Simulation summary

Within r2SCAN+U, monoclinic NiTeO3·H2O (Cc) is found to have a formation energy per atom of -1.16 eV atom⁻¹.
NaCdOF (P4/nmm) was studied in r2SCAN, where its formation energy per atom equals -2.06 eV atom⁻¹.
Within r2SCAN+rVV10, tetragonal Rb2CuInI6 (I4) is found to have a formation energy per atom of -0.94 eV atom⁻¹.
Measurements on SrHfO3 (monoclinic) find a formation enthalpy of -1827 kJ/mol. tetragonal perovskite strontium hafnate was studied in r2SCAN+U, where its formation energy per atom equals -3.73 eV atom⁻¹.
Within r2SCAN, rhombohedral KRhBi6 (R-3) is found to have a formation energy per atom of -0.06 eV atom⁻¹.
tetragonal K2MnSiSe4 (I-42m) was studied in r2SCAN, where its formation energy per atom equals -1.08 eV atom⁻¹.
tetragonal V3As2O9 (P4bm) was studied in r2SCAN+U+rVV10, where its formation energy per atom equals -2.05 eV atom⁻¹.
As measured, As2O5 (amorphous) has a formation enthalpy of -1.37 eV/atom (298.15 K). Within r2SCAN, monoclinic arsenic(V) oxide (C2/c) is found to have a formation energy per atom of -1.18 eV atom⁻¹.
Within HSE06, rhombohedral Ca4MgO5 (R-3m) is found to have a formation energy per atom of -2.90 eV atom⁻¹.
Within r2SCAN+U, triclinic NaNiRuO4 (P-1) is found to have a formation energy per atom of -1.39 eV atom⁻¹.
Within r2SCAN, YFe4As2 (Pnnm) is found to have a formation energy per atom of -0.46 eV atom⁻¹.
RbLi3Br4 (Pmn21) was studied in r2SCAN, where its formation energy per atom equals -1.77 eV atom⁻¹.
orthorhombic In17Mo4S32 (Cmm2) was studied in r2SCAN, where its formation energy per atom equals -0.78 eV atom⁻¹.
Within r2SCAN, hexagonal Co3Ga (P6_3/mmc) is found to have a formation energy per atom of -0.01 eV atom⁻¹.
tetragonal Ce2MoTcSi2 (P-4m2) was studied in PBE, where its formation energy per atom equals -0.44 eV atom⁻¹.
Within r2SCAN, Li15Gd2Cu3 (P4/mmm) is found to have a formation energy per atom of -0.01 eV atom⁻¹.
Within r2SCAN+rVV10, PtAl2Cl2 (P-3m1) is found to have a formation energy per atom of -1.06 eV atom⁻¹.
Within r2SCAN, monoclinic Ca2Mn2Si2C (C2/m) is found to have a formation energy per atom of -0.38 eV atom⁻¹.
tetragonal ordered Hg0.2Cd0.8O (I4/m) was studied in r2SCAN, where its formation energy per atom equals -1.05 eV atom⁻¹.
tetragonal PrMn2Si2 (I4/mmm) was studied in PBE, where its formation energy per atom equals -0.54 eV atom⁻¹.
Within PBE, tetragonal NdAsTe (I4/mmm) is found to have a formation energy per atom of -1.15 eV atom⁻¹.
Within PBE, orthorhombic Zn2SiS4 (Pmn2_1) is found to have a formation energy per atom of -0.73 eV atom⁻¹.
Within r2SCAN, orthorhombic DyAsTe (Pnma) is found to have a formation energy per atom of -1.36 eV atom⁻¹.
trigonal CsBi(SO4)2 (P-3) was studied in r2SCAN, where its formation energy per atom equals -1.66 eV atom⁻¹.
Within r2SCAN, CaMoF6 (Fm-3m) is found to have a formation energy per atom of -3.28 eV atom⁻¹.
tetragonal Gd7Ni2B4C7 (I4/mmm) was studied in r2SCAN, where its formation energy per atom equals -0.52 eV atom⁻¹.
Within r2SCAN+U, tetragonal Li2CrF4 (I-4) is found to have a formation energy per atom of -2.84 eV atom⁻¹.
Li5Fe3Ga2O10 (Pm) was studied in r2SCAN+U, where its formation energy per atom equals -2.06 eV atom⁻¹.
Cs2NaNbF6 (Fm-3m) was studied in r2SCAN, where its formation energy per atom equals -3.07 eV atom⁻¹.
trigonal TiMo2N2 (P-3m1) (nonmagnetic calculation) was studied in r2SCAN, where its formation energy per atom equals -0.96 eV atom⁻¹.
hexagonal SmBeHS2 (P6_3mc) was studied in r2SCAN, where its formation energy per atom equals -1.37 eV atom⁻¹.
rhombohedral Co3Pt (R-3m) was studied in r2SCAN, where its formation energy per atom equals -0.10 eV atom⁻¹.